CaTe(100) covered by CuAlS2(110) | r2SCAN+rVV10 with HSE06 band edges | valence offset (film less substrate) -0.65 eV | conduction offset (film less substrate) 0.46 eV